Calculated properties

- Y2ScGaAlN5 [Cm]: PBEsol (remark: doubtful: the cell and its end members may not have kept one structure) mixing energy relative to Y2Sc2AlN5 and Y2Ga2AlN5 in the Cm structure 24.82 meV per atom